First-principles data

[r2SCAN molecular dynamics] fluorinated bixbyite-phase In2O3 (111) surface with 3.4 bridging F per nm², recoil ejection of InF from the surface, 12.94 eV recoil along the outward surface normal applied to InF as a unit, bridging ligands included, 3 In-O, 2 In-F and 2 F-In surface bonds, In 1.50 Å beneath the topmost atom, 1.78 nm² supercell, T = 0 K, single MD trajectory, fragment taken as the kicked atoms with any ligands carried along, less any that detached: normal kinetic energy of the departing fragment at 13.62 fs = 11.22 eV, normal kinetic energy of the departing fragment at 25.08 fs = 8.92 eV, normal kinetic energy of the departing fragment at 40.47 fs = 6.54 eV, normal kinetic energy of the departing fragment at 57.73 fs = 4.57 eV, normal kinetic energy of the departing fragment at 80.47 fs = 2.82 eV, normal kinetic energy of the departing fragment at 107.47 fs = 2.22 eV
[r2SCAN molecular dynamics] MgO(100) after 8.5 per nm² O-to-2 F replacements on the bare surface, recoil ejection of MgF from the surface, kick along the outward normal to the group MgF as a whole with ligands that it shared with its neighbours, which has 3 Mg-F, 1 Mg-O and 1 F-Mg bonds to the surface and whose Mg is outermost, 1.41 nm² cell at 0 K, one trajectory after a recoil of 9.7 eV, the departing fragment being the kicked atoms with any ligands that hung on them, less any that have broken away: normal kinetic energy of the departing fragment at 99.52 fs = 0.37 eV
[r2SCAN molecular dynamics] clean Al(111) + 14.5 Cl/nm², recoil ejection of Al2Cl6 from the surface, kick along the outward normal to the group Al2Cl6 as a whole, which has 1 Al-Cl bond to the surface and whose Al lies 1.21 Å below the highest atom, 0.83 nm² cell at 0 K, one trajectory after a recoil of 4.544 eV, the departing fragment being the kicked atoms with any ligands that hung on them, less any that have broken away (remark: the fragment may still share charge with the slab where its flight was stopped): normal kinetic energy of the departing fragment at 31.23 fs = 3.83 eV, normal kinetic energy of the departing fragment at 62.4 fs = 2.90 eV, normal kinetic energy of the departing fragment at 101.36 fs = 2.06 eV, normal kinetic energy of the departing fragment at 140.32 fs = 2.25 eV, normal kinetic energy of the departing fragment at 179.27 fs = 1.81 eV, normal kinetic energy of the departing fragment at 222.13 fs = 1.87 eV
[r2SCAN molecular dynamics] β-Si3N4(0001) with 6.0 NH2 and 6.0 NH per nm², then modified (NH2 replaced by Cl: 0.7 per nm²), recoil ejection of SiCl from the surface, kick along the outward normal to the group SiCl as a whole, which has 3 Si-N bonds to the surface and whose Si lies 2.30 Å below the highest atom, 1.50 nm² cell at 0 K, one trajectory after a recoil of 37.37 eV, the departing fragment being the kicked atoms with any ligands that hung on them, less any that have broken away: normal kinetic energy of the departing fragment at 39.71 fs = 18.74 eV, normal kinetic energy of the departing fragment at 46.35 fs = 17.13 eV, normal kinetic energy of the departing fragment at 54.13 fs = 15.80 eV, normal kinetic energy of the departing fragment at 96.87 fs = 1.54 eV
[r2SCAN molecular dynamics] hydroxylated m-HfO2(-111) (terminal OH: 2.3 nm⁻², bridging OH: 2.3 nm⁻²) with 3.1 nm⁻² F replacing OH, recoil ejection of HfF from the surface, single-trajectory MD, 22.6 eV recoil of the whole HfF group along the outward surface normal, 5 Hf-O and 1 Hf-F bonds to the surface, Hf 1.85 Å below the highest atom, 1.31 nm² cell, 0 K, departing fragment including ligands taken along by the kicked atoms and excluding any that broke off (remark: may be off, as the trajectory didn't conserve energy well): normal kinetic energy of the departing fragment at 113.8 fs = 2.13 eV, normal kinetic energy of the departing fragment at 148.3 fs = 2.55 eV, normal kinetic energy of the departing fragment at 179.8 fs = 2.43 eV, normal kinetic energy of the departing fragment at 214.3 fs = 1.75 eV, normal kinetic energy of the departing fragment at 256.3 fs = 1.53 eV
[r2SCAN molecular dynamics] Si0.5Ge0.5 (100) (2×1) dimer-reconstructed surface, one H per dimer atom, with 6.5 extra O/nm², recoil ejection of SiH from the surface, single-trajectory MD, 19.42 eV recoil of the whole SiH group along the outward surface normal, 3 Si-O bonds to the surface, Si 1.21 Å below the highest atom, 1.22 nm² cell, 0 K, departing fragment including ligands taken along by the kicked atoms and excluding any that broke off: normal kinetic energy of the departing fragment at 4.81 fs = 16.83 eV, normal kinetic energy of the departing fragment at 9.77 fs = 12.07 eV, normal kinetic energy of the departing fragment at 16.8 fs = 6.50 eV, normal kinetic energy of the departing fragment at 25.07 fs = 2.72 eV, normal kinetic energy of the departing fragment at 47.26 fs = 0.74 eV
[r2SCAN molecular dynamics] hydroxylated anatase TiO2(001), with 4.7 terminal OH per nm², recoil ejection of Ti(OH) from the surface, kick along the outward normal to the group Ti(OH) as a whole, which has 4 Ti-O bonds to the surface and whose Ti lies 2.25 Å below the highest atom, 1.28 nm² cell at 0 K, one trajectory after a recoil of 16.73 eV, the departing fragment being the kicked atoms with any ligands that hung on them, less any that have broken away: normal kinetic energy of the departing fragment at 7.63 fs = 15.17 eV, normal kinetic energy of the departing fragment at 15.18 fs = 12.46 eV, normal kinetic energy of the departing fragment at 24.36 fs = 9.00 eV, normal kinetic energy of the departing fragment at 34.78 fs = 5.64 eV, normal kinetic energy of the departing fragment at 48.9 fs = 3.45 eV, normal kinetic energy of the departing fragment at 67.44 fs = 1.66 eV
[r2SCAN molecular dynamics] clean Mo(110) + 7.2 H/nm², recoil ejection of MoH from the surface, collective kick of the MoH unit (shared ligands in) along the surface normal, outward, 10 Mo–Mo, 1 Mo–H and 2 H–Mo bonds to the surface, Mo at −1.11 Å relative to the highest atom, 0.84 nm² cell, 0 K, one 8.089 eV trajectory, departing species = kicked atoms with ligands that went along, minus any shed: normal kinetic energy of the departing fragment at 145.93 fs = 0.68 eV, normal kinetic energy of the departing fragment at 196.18 fs = 0.37 eV